Calculated properties

compound, case, functional, remark, quadrupole interaction constant C_Q of the ⁷¹Ga nucleus [MHz]
amorphous InGaZnO4 of low density (5.24 g/cm³), "Ga atom (bonded to 4 O at 1.82 to 1.88 Å) (the lower in coupling of 2 such), defect-free, quenched sample 3", LAK on r²SCAN geometries, such values missed their lab check; a learned potential made the glass, 14.3